Simulation summary

1. YRhB2 [Pnma], no spin: r²SCAN formation energy -0.8 eV/atom
2. LiAlSeBr2 [C2221]: r²SCAN formation energy -1.4 eV/atom
3. changchengite (BiIrS): GGA-PBE formation energy -0.2 eV/atom
4. TiNi6Ga [P4/mmm]: r²SCAN formation energy -0.4 eV/atom
5. KSbF6 [Fm-3m]: r²SCAN formation energy -2.8 eV/atom
6. K2TiSiO5 [P1]: r²SCAN formation energy -2.8 eV/atom
7. CoBeB [Cmcm]: GGA-PBE formation energy -0.3 eV/atom
8. B2CN2 [R3m]: r²SCAN+rVV10 formation energy -1.0 eV/atom
9. AlHTe [Fdd2]: r²SCAN formation energy -0.3 eV/atom
10. ScPtBe [P63/mmc]: r²SCAN formation energy -0.9 eV/atom
11. K2Co2O5 [C2/m]: r²SCAN+U formation energy -1.2 eV/atom
12. Ba3PdSe5 [P21/m]: r²SCAN+rVV10 formation energy -1.6 eV/atom